First-principles data

formula, system, theory, remark, "carbon-aluminum distance in the transition-state geometry, for the bond that forms [angstrom]", "silicon-fluorine distance in the transition-state geometry, for the bond that forms [angstrom]", "silicon-carbon distance in the transition-state geometry, for the bond that breaks [angstrom]", "fluorine-aluminum distance in the transition-state geometry, for the bond that breaks [angstrom]", "lower bound on ν‡, the imaginary frequency at the saddle point [cm-1]"
amorphous AlF3, "ligand transfer F* + Si(CH3)4 → CH3* + SiF(CH3)3, which hands CH3 to a top Al atom (originally bonded to 5 F), A = 1.39 nm² per surface cell", r2SCAN+rVV10, one site of one small amorphous model, 2.08, 1.95, 2.32, 1.78, 206